DFT results

Ti₈Si₂C₃N₃ in P3̄m1, Zr-for-Ti substitution (Zr_Ti) (next to 6 N), 12.5% Zr by WC -> electronic density of states near the Fermi level (within about 0.4 eV) 0.319 states/eV per atom
Ti₅VC₂N₄ in Cm, Hf-for-Ti substitution (Hf_Ti) (site 4 of 5), 1 in 15 by PBEsol -> electronic density of states near the Fermi level (within about 0.4 eV) 0.378 states/eV per atom
Fe₅Si₃ in P6₃/mcm, Ir-for-Fe substitution (Ir_Fe) (8-fold site), 1 in 20 by AM05 -> electronic density of states near the Fermi level (within about 0.4 eV) 0.889 states/eV per atom, spin polarisation near the Fermi level -36.83 %, net μ_spin per cell 28.15 Bohr magnetons, highest spin moment of any atom 1.771 Bohr magnetons
Zr₆B₂CS₃ in C2/m by HSE06 -> electronic density of states near the Fermi level (within about 0.4 eV) 0.273 states/eV per atom
Ca₂ScPt₇P₃ in I4̄m2 by rev-vdW-DF2 -> electronic density of states near the Fermi level (within about 0.4 eV) 0.318 states/eV per atom
Ba₅In₂Sn in Fmmm by r2SCAN -> electronic density of states near the Fermi level (within about 0.4 eV) 0.954 states/eV per atom
Y₈Bi₃SbTe₄ in R3̄m, neutral Te vacancy (V_Te) (site 1 of 2), 32-atom cell by r2SCAN -> electronic density of states near the Fermi level (within about 0.4 eV) 0.424 states/eV per atom
AgZn₅ in P6̄2m, neutral Zn antisite on the Ag site (Zn_Ag), 36-atom cell by r2SCAN+rVV10 (remark: doubtful) -> electronic density of states near the Fermi level (within about 0.4 eV) 0.192 states/eV per atom
Nb₂CN in P6̄m2 by vdW-DF-C09 -> electronic density of states near the Fermi level (within about 0.4 eV) 0.398 states/eV per atom
IrNi₇GeSi₇ in Pm by rMS-RPBEl -> electronic density of states near the Fermi level (within about 0.4 eV) 0.271 states/eV per atom
Zr4Ti2NbBi in Amm2 by vdW-DF3-opt2 -> electronic density of states near the Fermi level (within about 0.4 eV) 1.196 states/eV per atom, energy relative to the composition-weighted average of Ti₆NbBi and Zr₆NbBi in their Amm2 forms 13.23 meV per atom
CoNiCu₂ in P3m1, Pd-for-Co substitution (Pd_Co), 25% Pd by optB88-vdW -> electronic density of states near the Fermi level (within about 0.4 eV) 0.885 states/eV per atom, spin polarisation near the Fermi level -53.08 %, net μ_spin per cell 6.415 Bohr magnetons, highest spin moment of any atom 1.555 Bohr magnetons
Ti3Co4Cu in R-3m, Fe substituting for Co (next to 6 Co, 3 Cu and 5 Ti), 1 in 16 by PBEsol -> electronic density of states near the Fermi level (within about 0.4 eV) 0.735 states/eV per atom
hexagonal Sb₂Te by r2SCAN+D3(BJ)-ATM -> electronic density of states near the Fermi level (within about 0.4 eV) 0.152 states/eV per atom
BaLaMn₂S₅ in P4/mmm, neutral S antisite on the Mn site (S_Mn), 36-atom cell by r2SCAN (remark: not the ground state) -> electronic density of states near the Fermi level (within about 0.4 eV) 0.232 states/eV per atom, spin polarisation near the Fermi level 72.95 %, net μ_spin per cell 27.02 Bohr magnetons, highest spin moment of any atom 4.000 Bohr magnetons
Zr₂VCo₂Cu in C2/m by HSE06 -> electronic density of states near the Fermi level (within about 0.4 eV) 0.657 states/eV per atom, modulus of rigidity (Hill average) 68.51 GPa, E_VRH 180.9 GPa, highest zone-center phonon frequency of the computed cell 302.1 cm^-1, energy relative to the composition-weighted average of Zr₂VCo₃ and Zr₂VCu₃ in their R3̄m forms 91.83 meV per atom, νH 0.320